We ran non-SCC DFTB (tight binding) on stishovite (SiO₂) (P4₂/mnm, #136) and found that its energy per atom referenced to the C2/c structure is 157.4 meV/atom.
When Ta₂O₅ (I4/mmm, #139) is calculated with LDA (remark: doubtful: it includes the strain energy of another functional's geometry), the energy per atom referenced to the C2/c structure is 207.6 meV/atom.